Computed values

| Crystal | Space group | Case | Theory | Remark | Result |
|---|---|---|---|---|---|
| Mo(110), with half a layer of O in threefold hollows (2×1) | - | C atom (bonded to H, C and S; one of 2 alike) of intact adsorbed thiophene, coverage 0.89 per nm² | r²SCAN on r²SCAN+rVV10 geometries | - | Bader charge of C (ground state) -0.41 e; Bader charge of C (with the core hole, counting its charge) -1.30 e; adsorbate's gain of Bader electrons with the core hole (which overstates the charge transfer) 0.62 |
| HfO2:Sc,W (6.25 and 3.12 cat%, respectively) in the monoclinic P21/c phase | - | zero stress, one Hf29Sc2WO64 special quasirandom structure (SQS) | r²SCAN+rVV10 | - | density 9.851 g/cm³; effective polar phonon frequency 344 cm-1 |
| scission of surface-bound Al(CH2CHCH2)Cl into surface-bound AlCl and CH2CHCH2 on the Al/Rh termination of RhAl(110) | - | - | harmonic transition-state theory on rev-vdW-DF2 | this method missed its lab check on barriers | log10 of the forward rate constant in s⁻¹ (200 °C) 9.7; log10 of the forward rate constant in s⁻¹ (300 °C) 10.1; log10 of the forward rate constant in s⁻¹ (400 °C) 10.4; log10 of the backward rate constant in s⁻¹ (300 °C, per site at unit coverages) 7.3 |
| amorphous 1:2:1 indium-gallium-zinc oxide | - | Ga atom (bonded to 4 O at 1.82 to 1.87 Å) (the higher in coupling of 2 such), quenched structure 3, no defects | r²SCAN | such values missed their lab check; a learned potential made the glass | quadrupole coupling C_Q of ⁷¹Ga 7.0 MHz; field-gradient asymmetry η 0.13 |
| amorphous 1:1:2 indium-gallium-zinc oxide | - | O atom (bonded to 3 In and 1 Zn; 3.00 Å from the defect) at an O vacancy (charge 0; the missing O was bonded to 3 In and 1 Zn; nearest metals In at 1.8 Å, Zn at 1.8 Å, In at 2.2 Å, In at 2.9 Å and Zn at 3.7 Å) | r²SCAN | not checked against measurements; a learned potential made the glass; with the core hole its sign may differ | initial-state O 1s binding-energy shift (relative to its element's mean in the defect-free film) 0.50 eV; initial-state O 1s binding-energy shift (relative to the same atom without the defect) 0.17 eV |
| amorphous In-Ga-Zn oxide (In:Ga:Zn = 2:1:1) | - | O atom (bonded to 2 In and 2 Zn; 3.22 Å from the defect) at interstitial H (charge -1; as H on metal; nearest metals In at 1.8 Å, In at 2.3 Å, Zn at 2.4 Å, Zn at 3.0 Å and Zn at 3.1 Å) | r²SCAN | not checked against measurements; a learned potential made the glass; usually not the lowest form at this charge; without the cell's charged background, about 0.2 eV higher per unit of positive charge; with the core hole its sign may differ | initial-state O 1s binding-energy shift (relative to its element's mean in the defect-free film) 0.23 eV; initial-state O 1s binding-energy shift (relative to the same atom without the defect) 0.14 eV |
| lone Rh adatom on a double pseudomorphic Ir layer supported on Rh(111) | - | - | transition-state theory on PBEsol | not checked against measurements; the added element's arrangement is assumed | rate per path of hopping in the easiest direction (25 °C) 5.2e+08 s⁻¹; rate per path of hopping in the easiest direction (100 °C) 2.8e+09 s⁻¹; rate per path of hopping in the easiest direction (250 °C) 1.9e+10 s⁻¹; rate per path of hopping in the easiest direction (400 °C) 5.5e+10 s⁻¹ |
| baddeleyite-type hafnium oxide | - | N replacing O neighboring In replacing Hf, charge +4, at a 3-fold site of O, C1 symmetry, local vibrational mode: the 3rd highest of 3 | HSE06 at r²SCAN's lattice | its lab check passed, but had no case like this; the structure may be metastable in r2SCAN | harmonic wavenumber 924 cm-1 |
| Zn-doped rocksalt GaN with 12.5% cation substitution and charge-compensating vacancies on 4.17% of the nitrogen sites | - | zero stress, one Ga42Zn6N46 special quasirandom structure (SQS) | HSE06 on r²SCAN+rVV10 geometries | the same calculation in r2SCAN+rVV10 missed its lab check | energy relative to the wurtzite phase 812.5 meV per formula unit |
| YAG (YAG) | - | La replacing Al, Wyckoff 16a site, 6-fold coordinated by O, mean neighbour distance 1.92 Å | r²SCAN with HSE06 band edges + a polaron self-interaction correction | less sure for a partly filled d or f shell; the host's gap may be too narrow | transition level above valence band (+1/0) 0.96 eV; transition level below conduction band (+1/0) 5.30 eV |
| hexagonal gallium nitride | P6_3mc | wurtzite, equibiaxial tensile strain in the (11-20) plane, out-of-plane stress relaxed | r²SCAN | - | volume change (at 12% biaxial strain) 20.6 % |
| bare RuAl(110) surface | - | reacted WOCl4 (split into Cl3OW (on Al and Ru) and Cl (on Al and Ru)), 1.00 nm⁻² coverage | r²SCAN on r²SCAN+rVV10 geometries | other products may be lower | work function with the adsorbate 5.07 eV |
| cubic calcium fluoride (110) | Fm-3m | C1 fluorite lattice cleaved at a 1.92 Å interlayer gap, 15.4 Å slab relaxed with 1×1 in-plane periodicity, Ca and F in the outer layer of each face, for Ca located 1.85 Å below the highest surface atom | r²SCAN | - | outward displacement from the bulk site 0.08 Å; lateral displacement from the bulk site 0.00 Å; Bader charge 1.69 e; shortest Ca-F distance 2.334 Å |
| electron-induced heterolytic cleavage CrOCl2 → CrCl2⁺ + O⁻ in the gas phase | - | - | PBE0-D3(BJ)//ωB97X-D3(BJ) | not checked against measurements | thermochemical threshold energy at 0 K 12.75 eV |
| Co native oxide surface model: wurtzite CoO(0001), 5.7 OH/nm², all bridging | - | reaction O-H* + HfCl4 → O-HfCl3* + HCl, cell footprint 1.40 nm², gas pressure set to 10 Pa | transition-state theory on optB88-vdW//r²SCAN+rVV10 | r2SCAN+rVV10 missed its lab check on sticking probabilities; includes a rearrangement of the surface; other bonds change too; the products lie above the transition state; the saddle covers only an earlier part of the step; the saddle covers only part of the step; this method nearly closes the oxide's gap; with estimated vibrations | Arrhenius activation energy of the reaction from the adsorbed state (250 °C) 0.61 eV; log10 of the rate constant of the reaction from the adsorbed state in s⁻¹ (250 °C) 6.4 |
| dissociation of adsorbed SiH3N(CH3)2 into adsorbed N(CH3)2 and SiH3 on the Si-terminated TaSi2(10-12) surface | - | - | harmonic transition-state theory on r²SCAN+rVV10//rev-vdW-DF2 | the same calculation in rev-vdW-DF2 missed its lab check on barriers; the saddle has no imaginary mode on a rigid slab | log10 of the forward rate constant in s⁻¹ (200 °C) 9.7; log10 of the forward rate constant in s⁻¹ (300 °C) 10.3; log10 of the forward rate constant in s⁻¹ (400 °C) 10.8; log10 of the backward rate constant in s⁻¹ (300 °C, per site at unit coverages) 7.7; log10 of the reaction probability per collision from the gas (300 °C) 0.0 |
| gaseous Co(OAc)2 | - | name: bis(acetato)cobalt | ωB97M-V//ωB97X-D3(BJ) | an electronic state is unsure | change in the cation's energy on relaxing from the neutral's geometry -0.92 eV |
| aqueous Si-O scission with H3PO4 as the etching species (SiF3-OSi(OH)F2 cluster for SiO2) | - | extra explicit waters: 3, etchant: 1 M, mechanism: associative | LC-ωPBE-D3(BJ)/SMD//B3LYP-D4 | this method missed its lab check | Gibbs energy of the reactant complex relative to the separated reactants (25 °C) 4.3 kJ/mol; Gibbs energy of the first intermediate relative to the separated reactants (adduct, 25 °C) -14.6 kJ/mol; Gibbs energy of the second transition state relative to the separated reactants (Si-O forms, 25 °C) 11.4 kJ/mol; Gibbs energy of the second intermediate relative to the separated reactants (adduct, 25 °C) 7.5 kJ/mol; Gibbs energy of the third transition state relative to the separated reactants (Si-O breaks and H transfer, 25 °C) 35.2 kJ/mol; Gibbs energy of the product complex relative to the separated reactants (25 °C) 19.7 kJ/mol |
| an adlayer of RuCp on Ru(10-15) | - | 1.69 nm² cell | optB88-vdW//rev-vdW-DF2 | not checked against measurements | mean formation energy per adsorbate (4.1 per nm², against Ru(s), CH4(g) and H2(g)) 4.65 eV |
| reaction SiFClI(g) + e⁻ → SiFI⁻(g) + Cl(g) | - | - | ωB97M-V//ωB97X-D3(BJ) | not checked against measurements | thermochemical threshold energy at 0 K 1.65 eV |
| amorphous In-Ga-Zn oxide (In:Ga:Zn = 5:1:3) | - | In atom (bonded to 6 O; 2.68 Å from the defect) at interstitial H (charge +1; as a hydroxyl; nearest metals In at 2.5 Å, In at 2.6 Å, In at 2.7 Å, In at 2.7 Å and In at 3.0 Å) | HSE06 on r²SCAN geometries | such values missed their lab check, which had only other elements; a learned potential made the glass | quadrupole coupling C_Q of ¹¹⁵In -90 MHz |
| saturated AlN(10-10) with one Al–NH2 bond per topmost Al and one N–H bond per topmost N | - | band of the antisymmetric N-H stretch of NH2 bonded to Al (one mode per cell) at the reacting site after the step N-H* + Hf(NEtMe)4 → N-Hf(NEtMe)3* + HNEtMe, computational cell 0.9 nm² in area | GGA-PBEsol | not checked against measurements; the product may have lower forms | infrared intensity (per cell, field normal to the surface) 0.0 km/mol |
| the gas-phase dissociative ionization e⁻ + SO2Cl → SO2 + Cl⁺ + 2 e⁻ | - | - | CCSD(T)//ωB97X-D3(BJ) | not checked against measurements | thermochemical threshold energy at 0 K 13.23 eV |
| InGaZnO4 | P2/m | Zn on Ga's site next to Zn on Ga's site, Ga and Zn ordered in rows, charge -1, spin 1/2, about Cs symmetry, nucleus: O with 3 Zn at 2.00 to 2.04 Å, with the most spin | r²SCAN on HSE06 geometries | - | quadrupole coupling eQVzz/h of ¹⁷O -9.92 MHz; net spin on the atom (in its Voronoi cell) 0.656 electrons |
| symmetric [1-10] tilt grain boundary on the (112) plane of C11b MoSi2 containing Co in place of Si | - | 1.22 solute atoms/nm² | r²SCAN + Landauer transport | this method missed its lab check on pure metals' clean boundaries; what a magnetic solute adds depends strongly on the functional; the functionals differ on the solute's moment; may not be converged; sensitive to the cell, as the crystal has few channels | specific resistance added to the clean boundary's 17.4 fΩ m²; specific resistance 32.2 fΩ m²; mean electron reflection probability 80.7 %; Landauer conductance per area 0.02503 ×10¹⁵ S/m² |
| pair of neutral S and Nb atoms in vacuum | - | lowest potential curve found, separated-atom asymptote set to zero | scalar-relativistic MP2 | not checked against measurements | interaction energy (1.2 Å apart) 44.66 eV; interaction energy (1.3 Å apart) 27.28 eV; interaction energy (1.4 Å apart) 15.47 eV; interaction energy (1.5 Å apart) 7.459 eV; interaction energy (1.6 Å apart) 2.092 eV; interaction energy (1.8 Å apart) -3.588 eV |
| β-Ga2O3 (space group C2/m) doped with 3.2×10²¹ cm⁻³ Hf (8.33% substitution on the Ga sublattice) | - | dopants: neutral and periodic, site neighbors: 6 O, lattice: undoped r2SCAN, SOC: off | LAK on r²SCAN geometries | the same calculation in HSE06 missed its lab check | calculated change in the band gap (undoped host with as many electrons in jellium) -0.023 eV; rise of the absorption edge (undoped host with as many electrons in jellium) 1.880 eV; optical effective mass (undoped host with as many electrons in jellium) 0.585 m_e; unscreened plasma energy (undoped host with as many electrons in jellium) 2.73 eV |
| cyclo[CCHCHCHCHCH]* on Ni(111) | - | - | rev-vdW-DF2 | - | shortest bond from adsorbate C to surface Ni 1.94 Å; longest C-C bond length within the adsorbate 1.47 Å |
| an isolated pair of neutral V and La atoms | - | lowest electronic state found | scalar-relativistic r²SCAN | - | highest occupied orbital energy (0.3 Å apart) -4.73 eV; highest occupied orbital energy (0.35 Å apart) -5.53 eV; highest occupied orbital energy (0.4 Å apart) -3.94 eV; highest occupied orbital energy (0.45 Å apart) -4.99 eV; highest occupied orbital energy (0.5 Å apart) -4.78 eV; highest occupied orbital energy (0.6 Å apart) -4.41 eV |
| a single W adatom on one layer of pseudomorphic Zn on Cu(100) | - | - | r²SCAN+rVV10 | the adatom is metastable, as it's lower once it enters or rearranges the surface; functionals disagree on its spin; the added element's arrangement is assumed | energy change on exchange with a surface atom -2.545 eV |
| amorphous Ga2O3 | - | Ga atom (bonded to 4 O at 1.80 to 1.86 Å), defect-free, quenched sample 3 | HSE06 on r²SCAN geometries | such values missed their lab check; a learned potential made the glass | quadrupole coupling C_Q of ⁷¹Ga -19.1 MHz |
| vapor-phase In(SiH3) splitting into one indium atom and SiH3 | - | - | ωB97M-V//ωB97X-D3(BJ) | not checked against measurements | bond dissociation energy at 0 K 2.07 eV |